Calculated properties

## SF4/monolayer MoS2, freestanding, molecular adsorption, coverage 0.72 nm⁻²
ωB97M-V//r2SCAN+rVV10 results
remark: not checked against measurements
energy of adsorption, negative when adsorption is favorable: -0.28 eV

## gas-phase ligand-exchange reaction SiHCl3 + AlH(CH3)2 → SiH2Cl2 + Al(CH3)2Cl
PW6B95-D3(BJ)//ωB97X-D3(BJ) results
remark: not checked against measurements
ΔH of reaction at 298 K: -78.9 kJ mol⁻¹

## gaseous B(OiPr), name: isopropoxoboron
binary-encounter-Bethe (BEB) theory on Hartree-Fock orbitals with an ωB97M-V threshold results
remark: not checked against measurements
total electron ionization (EI) cross-section maximum: 10.6 Å²
E(σ_max) for electron-impact ionization: 78 eV

## BeO (beryllia) (P6_3mc, #186), I2 stacking fault on (0001), 2% biaxial tensile strain in the plane
DFT-r2SCAN results
dilatation normal to the fault plane: 0.021 angstrom
electron potential-energy step across the fault, towards the cation face: -0.333 eV

## a free-standing (011) film of 8 cation layers cut from non-polar orthorhombic (Pbcn) ZrO2, indexed on a 5.0 × 5.6 × 5.2 Å cell, with 3 H2O taken up on each face per 38 Å² cell
one-shot HSE06 on r2SCAN+rVV10 orbitals and geometries results
remark: not checked against measurements
bulk energy difference ΔE, parent phase minus monoclinic (P21/c) phase: 108.6 meV per cation

## amorphous SiO2 with 4.1 OH per nm², reaction [C4H9O3P]H* + Hf(NMe2)4 → [C4H9O3P]Hf(NMe2)3* + HNMe2 (Hf(NMe2)4 = tetrakis(dimethylamido)hafnium) at a full inhibitor layer of butylphosphonic acid (bound by BuPO3H2 + OH* → PC4H10O3* + H2O; 3.4 per nm²), 1.45 nm² cell, gas at 10 Pa
transition-state theory on ωB97M-V//r2SCAN+rVV10 results
remark: not checked against measurements; a chelated product may be lower; from a constrained structure, not a true saddle; one patch of a glass that a learned potential made; the slab has a lower form; the top may be a constrained point on the way into the layer; with estimated vibrations
lg(k_rev/s⁻¹), T = 250 °C: -8.6

## pristine (0001) facet of Ru, ordered monolayer of the thiol C6H6S (R-SH → RS* + ½ H2, R = phenyl), coverage 3.17 molecules nm⁻², 1 per surface cell
optB88-vdW on rev-vdW-DF2 geometries results
remark: this kind of calculation missed its lab check; such changes were mostly too negative; noisy by about 0.05 eV
work-function modification Δϕ due to the coating: -1.68 eV

## MoP (P-6m2), free-standing 0.8 nm thick (0001) film, 5 atomic layers, both faces Mo-terminated, with 5.5 F atoms/nm² adsorbed in an ordered layer on the top face, 300 K, current along [1-100]
DFT-r2SCAN results
remark: not checked against measurements; for the clean film: magnetic here, unlike the bulk, perhaps spuriously; for the clean film: functionals differ widely on its moments
ballistic conductance ratio G/G_clean (same crystallographic direction): 0.916

## wurtzite GaN alloyed with Be and Si at 12.5% and 12.5% of the cation sites, respectively, unstressed, disorder represented by a single Ga36Be6Si6N48 quasirandom cell
DFT-PBEsol results
remark: not checked against measurements
thickness-mode electromechanical coupling coefficient kt²: 0.8 %

## gas-phase dissociative electron attachment e⁻ + AlMe2(OMe) → AlMe(OMe) + CH3⁻
CCSD(T)//ωB97X-D3(BJ) results
remark: not checked against measurements
thermochemical reaction threshold ΔE(0 K): 3.47 eV

## aqueous [Cu(C10H12N2O8)]²⁻, octahedral, doublet, ligand bound by 2 amine N and 4 carboxyl O; ligand, in any protonation state: ethylenediaminetetraacetate
ωB97M-V/SMD//B3LYP-D4 with 12 explicit outer waters results
total outer-water charge (IAO): -0.61 e

## Pca2_1 HfO2 (100) slab in vacuum (4 cation layers), polarization along c, H2O adsorbed on both sides, 2 per side per 25 Å² surface cell
r2SCAN+rVV10 results
remark: not checked against measurements
relative energy (references: bulk monoclinic P21/c and free H2O, 0 K): 26.2 meV per cation
bulk energy difference ΔE, parent phase minus monoclinic (P21/c) phase: 44.8 meV per cation

## fcc Ir(111)/TiN(111)/fcc Ir(111) junction with 11 atomic layers of N-terminated rock-salt TiN, layers named in order from the bottom, domain matching 16:13:16 in surface cells, strain within 0.5%, close-packed rows offset in azimuth by 14° then 14° relative to the preceding layer, two leads crystallographically aligned
RPBE results
remark: the same calculation in r2SCAN missed its lab check; an idealized interface; a lower structure may exist
adhesion strength as work of adhesion, TiN to overlying Ir: 1.17 J m-2

## amorphous In-Ga-Zn oxide (In:Ga:Zn = 4:1:1), O atom (bonded to 4 In; to 3 In without the defect; 2.64 Å from the defect) at interstitial H (charge -1; as H on metal; nearest metals In at 1.9 Å, Zn at 2.0 Å, In at 2.0 Å, Ga at 3.2 Å and In at 3.5 Å)
HSE06 on r2SCAN geometries results
remark: such values missed their lab check; a learned potential made the glass; usually not the lowest form at this charge
NQCC C_Q for ¹⁷O: 1.40 MHz

## zinc-blende boron phosphide, interstitial Mg atom, [defect] = 1×10²⁰ cm⁻³, q = +2, ignoring scattering from mobile carriers
r2SCAN + T-matrix and Boltzmann transport results
remark: this method missed its lab check on dopants that give free carriers
mean phonon-defect scattering rate at 1.5 THz (force-constant perturbation only): 0.027 ns⁻¹
mean phonon-defect scattering rate at 2 THz (force-constant perturbation only): 0.087 ns⁻¹
mean phonon-defect scattering rate at 3 THz (force-constant perturbation only): 0.46 ns⁻¹
mean phonon-defect scattering rate at 4 THz (force-constant perturbation only): 1.6 ns⁻¹
mean phonon-defect scattering rate at 6 THz (force-constant perturbation only): 11 ns⁻¹
mean phonon-defect scattering rate at 8 THz (force-constant perturbation only): 64 ns⁻¹

## Hf2Si (I4/mcm), Hf vacancy
DFT-PBEsol results
remark: the same calculation in r2SCAN missed its lab check on diffusion in compounds
effective formation energy at 300 °C and exact stoichiometry: 4.01 eV

## amorphous InGaZnO4, O atom (bonded to 1 In, 1 Ga and 1 Zn; to 1 In, 2 Ga and 1 Zn without the defect; 2.74 Å from the defect) at an O vacancy (charge +2; the missing O was bonded to 1 Ga and 2 Zn; nearest metals Zn at 2.0 Å, Zn at 2.0 Å, Ga at 2.6 Å, Ga at 2.9 Å and In at 3.7 Å)
LAK on r2SCAN geometries results
remark: such values missed their lab check; a learned potential made the glass; includes a lasting rearrangement of the glass
NQCC C_Q for ¹⁷O: 3.83 MHz

## gaseous GeH2I, name: iodogermyl radical
ωB97M-V//ωB97X-D3(BJ) results
Ge 4p character of the excess-electron orbital in the relaxed anion: 48 %
I 5p character of the excess-electron orbital in the relaxed anion: 21 %
Ge 4s character of the excess-electron orbital in the relaxed anion: 18 %
H 1s character of the excess-electron orbital in the relaxed anion: 11 %
rms radius of the added electron's orbital at the anion equilibrium geometry: 2.1 angstrom

## SiO2/Si(001) interface with a nearby oxygen vacancy, interface 2, depth 0.6 Å into a-SiO2, 2 silicon neighbors
HISS results
remark: one site in one model; one charge is only metastable; the same calculation in HSE06 missed its lab check
Et − Ev (+2/+1), Si: -0.07 eV
Et − Ev (+2/0), Si: -0.72 eV
Et − Ev (+1/0), Si: -1.37 eV

## an isolated pair of neutral As and Br atoms, lowest electronic state found, relative to the separate atoms
scalar-relativistic LDA results
remark: not checked against measurements
interaction energy ΔE_int at 1.2 Å: 55.58 eV
interaction energy ΔE_int at 1.3 Å: 35.34 eV
interaction energy ΔE_int at 1.4 Å: 21.67 eV
interaction energy ΔE_int at 1.5 Å: 12.48 eV
interaction energy ΔE_int at 1.6 Å: 6.355 eV
interaction energy ΔE_int at 1.8 Å: -0.277 eV

## interstitial chlorine just below the silicon-terminated (111) surface of NiSi2, 2.0 Cl nm⁻², minimum-energy site for 2.58 Å ≤ depth ≤ 5.16 Å
RPBE on rescaled rev-vdW-DF2 geometries results
remark: the same calculation in rev-vdW-DF2 missed its lab check on pure metals; a whole plane shifted sideways, so it may depend on the slab's size
solution energy E_sol of Cl relative to HCl(g) − ½ H2(g) (E_sol < 0 exothermic): 5.67 eV
ΔE relative to on-surface Cl: 6.65 eV

## InP (space group F-43m) doped with 3.1×10²⁰ cm⁻³ C occupying 1.56% of the P sublattice, periodically repeated neutral impurity, at the pure host's r2SCAN+rVV10 lattice constants, SOC not included
DFT-r2SCAN results
remark: not checked against measurements
dopant scattering strength for holes 0.16 eV from the band edge at scattering vector 0.46 Å⁻¹, as rms matrix element times cell volume: 22 eV Å³

## individual Co ad-atom on Co(0001) whose topmost layer has one in four atoms replaced by Zn
transition-state theory on r2SCAN+rVV10 with RPBE's prefactor results
remark: not checked against measurements; the added element's arrangement is assumed
rate constant k_hop(25 °C) per path, easiest direction: 110 s⁻¹
rate constant k_hop(100 °C) per path, easiest direction: 15000 s⁻¹
rate constant k_hop(250 °C) per path, easiest direction: 3.7e+06 s⁻¹
rate constant k_hop(400 °C) per path, easiest direction: 7.9e+07 s⁻¹

## F-covered diamond(100) at 4.0 F atoms/nm², starting from the clean (2×1) symmetric-dimer surface, reaction HF(g) → F(surface) + 1/2 H2(g), 1.01 nm² slab cell
r2SCAN+rVV10 results
remark: this method missed its lab check on metals; r2SCAN+rVV10's magnetism here may be an artefact
avg. reaction energy, zero to current coverage: -1.16 eV